## an isolated pair of neutral Si and Ni atoms, lowest electronic state found, spin-unrestricted
scalar-relativistic MP2 results
remark: unlike r2SCAN's
net number of unpaired spins (0.6 Å apart): 0.00
net number of unpaired spins (1.3 Å apart): 0.00

## gaseous GaHBr, name: bromohydridogallium
CCSD(T)//ωB97X-D3(BJ) results
remark: not checked against measurements
vertical ionization energy: 8.41 eV
adiabatic ionization energy: 7.38 eV
vertical electron affinity: 1.56 eV
adiabatic electron affinity: 2.09 eV
anion vertical detachment energy: 2.54 eV

## bare Cu(111) vs. methylated amorphous SiO2 standing in for SiOCH, σ(Si-CH3) = 2.8 nm⁻², σ(OH) = 1.4 nm⁻², initial uptake of bis(ethylcyclopentadienyl)ruthenium after the inhibitor aniline (100 Pa; a full layer wherever it stays), at 10 Pa precursor
transition-state theory on r²SCAN+rVV10 (no better than guessing on published processes) results
remark: this method missed its lab check on sticking probabilities; first steps on ideal surfaces, not a film's selectivity; one patch of a glass that a learned potential made; the limits are for a further step that takes 1 s or no time; the slab may have a lower form; this approach missed its lab check on selectivity; uptake on Cu(111) is rough; uptake on SiOCH is rough
lower limit of log10 of the uptake rate on Cu(111) over that on SiOCH (150 °C): -25.1
lower limit of log10 of the uptake rate on Cu(111) over that on SiOCH (250 °C): -17.8
upper limit of log10 of the uptake rate on Cu(111) over that on SiOCH (150 °C): -15.4
upper limit of log10 of the uptake rate on Cu(111) over that on SiOCH (250 °C): -13.1

## α-cristobalite SiO2(101) slab with single (Q3) silanols at a coverage of 4.9 nm⁻², C atom (in a molecule with no bond to the surface; bonded to 3 H and C) of intact adsorbed SiMe3(OEt), coverage 0.61 × 10¹⁴ cm⁻²
r²SCAN+rVV10 results
bond length C-H: 1.09 Å
bond length C-C: 1.51 Å
height above the adsorbate-free surface's top heavy atom: 2.7 Å

## gas-phase reaction Ir(C5Me5)(chd) + H2 → IrH(chd) + C5Me5H, chd: 1,3-cyclohexadiene
r²SCAN-D4//PBE0-D3(BJ) results
remark: not checked against measurements; the saddle lies below the separated products; oxidative addition wasn't searched
activation enthalpy at 298 K (one step, from separated reactants): 123.2 kJ/mol

## amorphous SiO2 capped with amorphous La2O3, model's only O atom bonded to one La and one Si in the amorphous SiO2 in a stack
PBEsol on HSE06 geometries results
remark: atoms' shifts narrowly missed their lab check; one small model of the interface; includes this model's interface dipole
initial-state O 1s binding-energy shift (relative to the mean line inside the amorphous La2O3): -0.49 eV

## gas-phase dissociative attachment (e + InF3(C2H4) → C2H4 + InF3⁻)
B2GP-PLYP-D3(BJ)//ωB97X-D3(BJ) results
remark: not checked against measurements
thermochemical threshold energy at 0 K: -1.71 eV

## clean Mo(110) surface, reaction Ru(tmm)(CO)3 → C7H5O3Ru* + H* (by C-H scission; Ru(tmm)(CO)3 = tricarbonyl(trimethylenemethane)ruthenium) at a full inhibitor layer of 3-hexyne (bound by hexyne → C6H9* + ½ H2; 3.3 per nm²), slab cell with a surface area of 1.54 nm²
r²SCAN+rVV10 results
Bader charge of the reacting Mo atom at the transition state: 0.17 e
Bader charge of the reacting C atom at the transition state: -0.63 e
Bader charge of the reacting H atom at the transition state: -0.13 e

## aqueous conversion of [WF6]⁻ (octahedral, doublet) to [WF6(H2O)]⁻ (pentagonal bipyramidal, doublet), stoichiometry completed with H₂O(l)
r²SCAN-D4/SMD//B3LYP-D4 with no outer waters results
remark: not checked against measurements
standard Gibbs energy change at 25 °C: 30.0 kJ/mol

## gas-phase reaction MoOF4 + SiH4 → Mo(O)HF3 + SiH3F
transition-state theory on CCSD(T)//PBE0-D3(BJ) results
remark: not checked against measurements
log10 of the rate per molecule in s⁻¹ under 100 Pa of the co-reactant (200 °C): -6.8
log10 of the rate per molecule in s⁻¹ under 100 Pa of the co-reactant (300 °C): -5.0
log10 of the rate per molecule in s⁻¹ under 100 Pa of the co-reactant (400 °C): -3.8

## elemental silicon (Si), substitutional Tl (Tl_Si), charge 0, spin 1/2, about C3v symmetry, nucleus: Si with 4 Si at 2.35 to 2.36 Å, 5.82 Å from the atom with the most spin, mean of 3 alike
HSE06 hybrid DFT results
remark: probably depends on the cell's size
net spin on the atom (in its Voronoi cell): 0.012 electrons
net p spin on the atom (in its PAW sphere): 0.005 electrons
net d spin on the atom (in its PAW sphere): 0.001 electrons

## aqueous cleavage of the Si-H bond of Si(OSiH3)3-H (a cluster model of silicon's native oxide) by water, in neat water with 3 additional explicit waters, associative route
PBE0-D3(BJ)/SMD//B3LYP-D4 results
remark: this method missed its lab check
Gibbs energy of the reactant complex relative to the separated reactants (25 °C): 27.7 kJ/mol
Gibbs energy of the first transition state relative to the separated reactants (Si-O forms and 2 H transfers, 25 °C): 85.4 kJ/mol
Gibbs energy of the intermediate relative to the separated reactants (adduct, 25 °C): 76.7 kJ/mol
Gibbs energy of the second transition state relative to the separated reactants (Si-H breaks and H transfer, 25 °C): 102.8 kJ/mol
Gibbs energy of the product complex relative to the separated reactants (25 °C): -60.6 kJ/mol

## Zr4CuP (#124), geometry optimized at the r²SCAN level
r²SCAN with spin–orbit coupling results
mean Fermi velocity: 3.29 ×10⁵ m/s

## clean W(110) surface, inhibitor layer of C6H6 (bound by C6H6 → C6H5* + ½ H2), supercell area 1.48 nm², surface density 0.7 molecules per nm²
r²SCAN+rVV10 results
fraction of the surface covered by the molecules' van der Waals spheres: 0.23
diameter of the widest opening: 8.6 Å
mean height of the molecules' top atoms above the surface: 2.9 Å

## reaction Al(CH3CH(CH2)CH3)(hfac)* → Al(CH3CH(CH2)CH3)* + hfac* on Al-terminated θ-CuAl2(001), hfac: hexafluoroacetylacetonate
harmonic transition-state theory on rev-vdW-DF2 results
remark: this method missed its lab check on barriers; the barrier may be too low, as DFT didn't follow the whole path
log10 of the forward rate constant in s⁻¹ (200 °C): 0.0
log10 of the forward rate constant in s⁻¹ (300 °C): 2.4
log10 of the forward rate constant in s⁻¹ (400 °C): 4.1

## a-Si3N4 slab terminated by NH2 (4.3 nm⁻²) and NH (4.3 nm⁻²), reaction N-H* + SiH3Me → N-SiH2Me* + H2 (SiH3Me = methylsilane), slab cell with a surface area of 1.16 nm²
r²SCAN+rVV10 results
remark: not checked against measurements; its edge-sharing tetrahedra may be unusually reactive; one patch of a glass that a learned potential made; the slab has a lower form
reaction energy (from the separated reactants to the adsorbed products): -0.81 eV
reaction energy (from the separated reactants to the separated products): -0.73 eV
desorption energy of the gaseous product: 0.08 eV